DFT results

Formula & System & Theory & Remark & Gibbs energy barrier at 25 °C (largest rise from the reactants or any minimum reached first) [kJ/mol] & Log10 of the Eyring rate per bond in s⁻¹ (25 °C, 1 mol/L of etchant) \\
\hline
reaction in which HF$_2$⁻ cleaves the Hf–N bond of Hf(OH)$_3$-NHHf(OH)$_3$, a model fragment of an oxidised hafnium nitride surface, in an aqueous medium & 1 M etchant, 3 more waters treated explicitly, bond from the metal to the incoming group forms first & PBE0-D3(BJ)/SMD//B3LYP-D4 & this method missed its lab check; rough, as its top isn't a saddle; the metal has fewer neighbors than in many solids, so may react far more easily than its film; the metal may hold too few waters; ωB97M-V's barriers on metals are below measured ones; forms with a further bridge, which can be much lower, were left out & 59.9 & 2.3 \\